formula & space group & system & theory & result \\
\hline
ZnMgO$_2$ & C2/m & +1% strain applied along the [001] axis & PBEsol & a 9.934 Å; b-axis length 2.994 Å; c 5.239 Å; ρ 5.266 g cm⁻³; avg. NN distance r$_{NN}$ 2.112 Å; shortest center-to-vertex distance in the Zn coordination polyhedron 2.131 Å \\
AlIn$_2$AsSb$_2$ & Imm2 & - & r²SCAN & a 4.414 Å; b-axis length 13.34 Å; c 6.255 Å; ρ 5.185 g cm⁻³; avg. NN distance r$_{NN}$ 2.623 Å; shortest center-to-vertex distance in the Al coordination polyhedron 2.547 Å \\
TiMo & C2/m & - & LDA & a 9.925 Å; b-axis length 3.094 Å; c 6.331 Å; ρ 7.879 g cm⁻³; avg. NN distance r$_{NN}$ 2.634 Å; lattice angle β of the conventional cell 110.7 ° \\
PdPtIr$_2$Si$_4$ & Pm & -0.8% isotropic strain within the (001) plane & r²SCAN & a 5.422 Å; b-axis length 3.498 Å; c 6.108 Å; ρ 11.44 g cm⁻³; avg. NN distance r$_{NN}$ 2.406 Å; shortest center-to-vertex distance in the Pt coordination polyhedron 2.437 Å \\